First-principles data

Q: What does r²SCAN give for S migration by the interstitial mechanism in Ru (space group P63/mmc) (at the highest saddle for diffusion in three dimensions, S next to 3 Ru)?
A: The ħω of S (softer of two modes perpendicular to the path, fixed host) is 78 meV and the higher S vibrational frequency ħω normal to the jump path in a rigid host lattice is 78 meV.